First-principles data

Q: What does HISS give for an YCo₂In(001) slab (space group #51) (d_slab = 14.1 Å) (remark: doubtful)?
A: The work function φ is 4.25 eV.

Task: estimate the HISS result for a Sc₂ZnGa(110) slab (space group #225) (d_slab = 4.7 Å).
Answer: work function φ 3.79 eV

Q: What does DFT-LDA give for a Sc₄InGeC₂(112̄0) slab (space group #187) (d_slab = 6.6 Å)?
A: The work function φ is 2.96 eV.

Q: What does DFT (PBEsol) give for a Ti₂GaN MAX phase(101̄0) slab (d_slab = 5.2 Å)?
A: The work function φ is 4.28 eV.

Q: What does HISS give for the (100) surface of LaPd7As2 (space group I4/mmm) (8.3 Å film)?
A: The work function φ is 4.08 eV.

Q: What does vdW-DF2 give for an Y₂IrNiAl(100) slab (space group #44) (d_slab = 8.3 Å)?
A: The work function φ is 3.79 eV.

Task: estimate the DFT (PBEsol) result for a half-Heusler HoAuPb(110) slab (d_slab = 4.8 Å).
Answer: work function φ 3.64 eV

Task: estimate the rMS-RPBEl result for a monoclinic NiTi(001) slab (d_slab = 4.6 Å).
Answer: work function φ 3.69 eV

Q: What does BEEF-vdW give for an In₃Se₂S₂(110) slab (space group #12) (d_slab = 3.7 Å)?
A: The work function φ is 5.52 eV.

Q: What does DFT (PBEsol) give for a VRu₃(111) slab (space group #221) (d_slab = 13.0 Å)?
A: The work function φ is 4.87 eV.

Q: What does DFT (PBEsol) give for a Cu₇Al(112̄0) slab (space group #166) (d_slab = 3.9 Å)?
A: The work function φ is 4.56 eV.

Q: What does DFT (PBEsol) give for a (100) film of YbAu₂Si₂ (~11 Å thick, outermost Au replaced by Pt)?
A: The work function φ is 4.27 eV.